[LDA] Ag3Rh in P-6m2, on the lattice of Ru3Rh (remark: doubtful): spin polarisation of the electronic states near the Fermi level = -15.04 %, maximum local spin moment = 0.182 Bohr magnetons
[PBEsol] TiPt₂ in Cmmm: spin polarisation of the electronic states near the Fermi level = 21.03 %, Voigt–Reuss–Hill shear modulus = 106.2 GPa, Young's modulus (Voigt–Reuss–Hill average) = 278.2 GPa, ν_VRH = 0.310, speed of sound (longitudinal, polycrystalline) = 4.869 km/s, transverse sound velocity v_t of the polycrystalline aggregate = 2.554 km/s